First-principles data

Formula  Space group  Theory  Result
Ir2ScSi2  I4/mmm, #139  r²SCAN  cell volume per atom 15.6 Å³/atom
TlGeI3  R3m  r²SCAN  density 4.93 g/cm³; energy relative to competing phases 44 meV atom⁻¹; atomization energy per atom 2.39 eV per atom